Simulation summary

PBE run on In₃GaSb₄ (P4̄3m, No. 215) finished: length of lattice vector a = 6.533 Å, density ρ = 5.368 g/cm3, mean NN distance = 2.780 Å